Simulation summary

protonolysis channel of the gas-phase NbBr5 + CH3CH(CH3)OH reaction leading to Nb(CH3CH(CH3)O)Br4 + HBr by transition-state theory with Eckart tunneling on PW6B95-D3(BJ)//ωB97X-D3(BJ) (remark: the same calculation in ωB97M-V missed its lab check on rates; overstated, as the saddle lies below the reactants) -> log10 of the rate constant in cm³ molecule⁻¹ s⁻¹ (100 °C, high-pressure limit) -15.1, log10 of the rate constant in cm³ molecule⁻¹ s⁻¹ (200 °C, high-pressure limit) -15.2, log10 of the rate constant in cm³ molecule⁻¹ s⁻¹ (300 °C, high-pressure limit) -15.3, log10 of the rate constant in cm³ molecule⁻¹ s⁻¹ (400 °C, high-pressure limit) -15.3
gas-phase conversion of SiCl3OH to SiCl2(OH)2 via protonolysis by H2O with release of HCl by transition-state theory with Eckart tunneling on PW6B95-D3(BJ)//ωB97X-D3(BJ) (remark: the same calculation in ωB97M-V missed its lab check on rates; part of the path wasn't followed, so the barrier may be higher) -> log10 of the rate constant in cm³ molecule⁻¹ s⁻¹ (100 °C, high-pressure limit) -24.0, log10 of the rate constant in cm³ molecule⁻¹ s⁻¹ (200 °C, high-pressure limit) -21.9, log10 of the rate constant in cm³ molecule⁻¹ s⁻¹ (300 °C, high-pressure limit) -20.5, log10 of the rate constant in cm³ molecule⁻¹ s⁻¹ (400 °C, high-pressure limit) -19.6
the gas-phase protolysis VCl4 + HN(CH3)2 → V(N(CH3)2)Cl3 + HCl by transition-state theory with Eckart tunneling on r²SCAN-D4//ωB97X-D3(BJ) (remark: the same calculation in ωB97M-V missed its lab check on rates) -> log10 of the rate constant in cm³ molecule⁻¹ s⁻¹ (100 °C, high-pressure limit) -15.6, log10 of the rate constant in cm³ molecule⁻¹ s⁻¹ (200 °C, high-pressure limit) -15.3, log10 of the rate constant in cm³ molecule⁻¹ s⁻¹ (300 °C, high-pressure limit) -15.0, log10 of the rate constant in cm³ molecule⁻¹ s⁻¹ (400 °C, high-pressure limit) -14.8
abstraction reaction SiF4 + GeH3 → SiF3 + GeH3F in the gas phase by transition-state theory with Eckart tunneling on CCSD(T)//ωB97X-D3(BJ) (remark: this method's rates of abstraction were about tenfold off measurements; its basis overbinds saddles with such heavy atoms, so the barrier is probably too low) -> log10 of the rate constant in cm³ molecule⁻¹ s⁻¹ (100 °C, high-pressure limit) -38.3, log10 of the rate constant in cm³ molecule⁻¹ s⁻¹ (200 °C, high-pressure limit) -32.9, log10 of the rate constant in cm³ molecule⁻¹ s⁻¹ (300 °C, high-pressure limit) -29.3, log10 of the rate constant in cm³ molecule⁻¹ s⁻¹ (400 °C, high-pressure limit) -26.7
gas-phase metathesis (C5H5)2MoH2 + TiCl4 → (C5H5)2MoHCl + TiHCl3 by transition-state theory with Eckart tunneling on ωB97M-V//ωB97X-D3(BJ) (remark: not checked against measurements) -> log10 of the rate constant in cm³ molecule⁻¹ s⁻¹ (100 °C, high-pressure limit) -26.6, log10 of the rate constant in cm³ molecule⁻¹ s⁻¹ (200 °C, high-pressure limit) -24.3, log10 of the rate constant in cm³ molecule⁻¹ s⁻¹ (300 °C, high-pressure limit) -22.7, log10 of the rate constant in cm³ molecule⁻¹ s⁻¹ (400 °C, high-pressure limit) -21.6
RhCl3 + HF → RhHCl3F (gas phase, oxidative addition) by transition-state theory with Eckart tunneling on r²SCAN-D4//ωB97X-D3(BJ) (remark: the same calculation in ωB97M-V missed its lab check on rates; a ground state's spin is unsure; part of the path wasn't followed, so the barrier may be higher; needs a change of spin, so may be far slower; may be far slower at low pressure; a path in another spin may be far faster) -> log10 of the rate constant in cm³ molecule⁻¹ s⁻¹ (100 °C, triplet path, high-pressure limit) -25.0, log10 of the rate constant in cm³ molecule⁻¹ s⁻¹ (200 °C, triplet path, high-pressure limit) -22.2, log10 of the rate constant in cm³ molecule⁻¹ s⁻¹ (300 °C, triplet path, high-pressure limit) -20.4, log10 of the rate constant in cm³ molecule⁻¹ s⁻¹ (400 °C, triplet path, high-pressure limit) -19.1
the gas-phase ligand exchange NbHF4 + SiH4 → NbH2F3 + SiH3F by transition-state theory with Eckart tunneling on CCSD(T)//ωB97X-D3(BJ) (remark: not checked against measurements; its basis overbinds saddles with such heavy atoms, so the barrier is probably too low) -> log10 of the rate constant in cm³ molecule⁻¹ s⁻¹ (100 °C, high-pressure limit) -23.7, log10 of the rate constant in cm³ molecule⁻¹ s⁻¹ (200 °C, high-pressure limit) -21.5, log10 of the rate constant in cm³ molecule⁻¹ s⁻¹ (300 °C, high-pressure limit) -20.0, log10 of the rate constant in cm³ molecule⁻¹ s⁻¹ (400 °C, high-pressure limit) -19.0
gas-phase ligand exchange Cu(dmap)2 + Al(CH3)2Cl → Cu(dmap)Cl + Al(dmap)(CH3)2, dmap: 1-dimethylamino-2-propoxide by transition-state theory with Eckart tunneling on r²SCAN-D4//ωB97X-D3(BJ) (remark: not checked against measurements; in ωB97M-V at 300 °C it's limited by collisions, so only an upper bound; overstated, as the saddle lies below the reactants; the pair may be trapped as a complex) -> log10 of the rate constant in cm³ molecule⁻¹ s⁻¹ (100 °C, high-pressure limit) -9.6, log10 of the rate constant in cm³ molecule⁻¹ s⁻¹ (200 °C, high-pressure limit) -9.5, log10 of the rate constant in cm³ molecule⁻¹ s⁻¹ (300 °C, high-pressure limit) -9.5, log10 of the rate constant in cm³ molecule⁻¹ s⁻¹ (400 °C, high-pressure limit) -9.9